Calculated properties

LaIrH6 in R-3m (+2.4% (11-20) biaxial strain) was studied in HISS, where its calculated min. direct gap equals 4.651 eV.
SiGe9 in Cm was studied in HSE12s, where its calculated min. direct gap equals 1.186 eV and its hole effective mass mh* harmonically averaged over directions equals 0.101 m0.
PbZn3Se3Te in P3m1 was studied in HSE06, where its calculated min. direct gap equals 1.939 eV and its hole effective mass mh* harmonically averaged over directions equals 0.372 m0.
Within HSE06, AgZrPO5 in C2/c is found to have a calculated min. direct gap of 4.696 eV.